Crystal & Symmetry & System & Functional & Remark & Result \\
\hline
BiSbTe3 & #10 & Ta at the Sb position (TaSb), chemically ordered alloy & DD-RSH-CAM & a further charge may be stable; a charge may not be stable; this method missed its lab check & max. stable charge state q 2 e \\
Al2SbAs & P-4m2 & I on As's site, an ordered alloy & HSE06 & a further charge may be stable & max. stable charge state q 2 e; lower end of the stable charge-state range 0.00 e \\
AlIn3As4 & #215 & interstitial Li (Li(i)), chemically ordered alloy & r2SCAN+rVV10 with HSE06 band edges & a lower state may be missing & max. stable charge state q 1 e; lower end of the stable charge-state range 0.00 e \\
gallium monophosphide & - & Re at the Ga position (ReGa) & DD-RSH-CAM & - & max. stable charge state q 1 e; lower end of the stable charge-state range -1 e \\
tetragonal barium metatitanate & - & Br at the O position (BrO), 1b site, CN = 2 (Ti), d_avg = 2.05 Å & HSE06 & the perfect host is probably unstable at 0 K; a further charge may be stable; this method missed its lab check & max. stable charge state q 1 e; lower end of the stable charge-state range 0.00 e \\
MgZn7Se8 & F-43m & H on Se's site, an ordered alloy, on the 16e site with 3 Zn + 1 Mg neighbours at a mean 2.47 Å & r2SCAN with HSE06 band edges & this method missed its lab check & max. stable charge state q 1 e; lower end of the stable charge-state range -1 e \\
1T-hafnium(IV) sulfide & #164 & Mo at the Hf position (MoHf) & DD-RSH-CAM & a charge may not be stable & max. stable charge state q 2 e \\
dizinc stannate & #91 & Mg at the Sn position (MgSn) & HSE06 & a charge may not be stable; the carriers may be the host's own & max. stable charge state q 2 e \\